Compound & System & Functional & Remark & Result \\
\hline
Si(100)-(2×1) passivated with one H per dimer atom (two per dimer) & etch step (*Ge)2(*GeH)SiH + F2(g) → (*Ge)2SiHF + *GeHF (F2 breaking the Si-Ge dimer bond; Ge in place of three of the site's Si neighbours), 1.18 nm^2 surface supercell & r2SCAN+rVV10 & not checked against measurements & E(product) − E(separated reactants) -7.06 eV; energy of reaction at the most stable site found, referenced to the separated reactants -7.20 eV \\
hydrogenated amorphous silicon carbonitride (SiCN:H) with 39% H (modelled as Si36N22C28H54) & reaction Si-H + HF → Si-F + H2 of one molecule with one Si-H bond, mean over 3 typical bonds & rev-vdW-DF2 on r2SCAN+rVV10 geometries & barely checked against measurements; the glass is a bond-switching model; probably about 0.2 eV too low, to judge by coupled cluster on molecules & transition-state energy relative to the gas-phase molecule and pristine glass 1.09 eV; reaction barrier measured from the molecule's most stable state beside the bond 1.45 eV \\